First-principles data

SnAl3IrY3Ge (space group P-6, No. 174) (+1.5% [11-20] uniaxial strain) was studied in MACE-MPA-0 (machine-learned potential), where its energy difference ΔE with respect to the unstrained lattice equals 1.278 meV/atom and its uniaxial stress σ (positive in tension) equals 1.293 GPa.
Within GLLB-SC, β-SiC ((111) plane strained biaxially by +1%) is found to have an orientationally averaged effective hole mass (harmonic average) of 0.522 m_e. Experiment gives unstrained SiC (3C, F-43m) a hole mass of 0.45 m_e.
Within PBEsol+DMFT, VTiHfTe6 (space group P3m1, No. 156) (+1.6% biaxial (0001) strain at constant perpendicular cell length) is found to have a largest persistent d-electron local moment in the paramagnet of 1.620 μ_B, a maximum short-time (τ = 0) d-shell moment of 2.330 μ_B and a m*/m_band of 2.423.
Within r2SCAN, stannite Ag2ZnSiSe4 (space group I-42m) (-1.5% biaxial strain in the (001) plane) is found to have a calculated bandgap of 0.83 eV.
Within TM, Bi2ThLi2 (space group P-3m1, No. 164) (under 1 GPa) is found to have an electron band mass of 0.31 m_e.
YRhC (space group P42/mmc) was studied in HSE06, where its mean atomic volume equals 16.5 Å³/atom.
Within MACE-MPA-0 (machine-learned potential), Fe2PdNi5 (space group Pbam) (-1% biaxial strain in the (001) plane) is found to have a mean atomic volume of 11.7 Å³/atom.
Within M06-SX, BiInNiPd (space group P4mm, No. 99) is found to have a calculated bandgap of 0.00 eV.